Calculated properties

| Crystal | Symmetry | System | Method | Remark | Result |
|---|---|---|---|---|---|
| boron nitride (BN) | F-43m, No. 216 | silicon on a nitrogen site at a coherent twin boundary (CTB) on (111), rotation twin, q = -1 | r2SCAN | - | Bader charge of Si at the site nearest the fault plane 2.65 e; nearest-neighbor distance of Si on the site nearest the fault plane 1.786 Å; QTAIM charge of Si at a site remote from the fault 2.67 e; Si nearest-neighbour distance far from the fault plane 1.785 Å |
| bare CoSi2(111), ending in a Si-Co-Si trilayer | - | surface Si atom (bonded to 3 Co and 3 Si, and to F of the adsorbate; 0.1 Å below the adsorbate-free surface's top heavy atom) beside reacted CF3 (split into CF2 (on Co and Si) and F (on Si)), coverage 0.91 per nm² | r²SCAN on r²SCAN+rVV10 geometries | other products may be lower | ground-state partial charge on Si from Bader analysis 1.19 e; Bader charge of Si with the core hole (hole charge included) 0.42 e |